- Pt8Ti (I4/mmm): Ziman's formula (on r²SCAN's electron-phonon coupling, with PBEsol's spin-orbit correction) temperature coefficient of the phonon-limited resistivity at room temperature (r2SCAN, with any spin-orbit correction) 0.351 % per K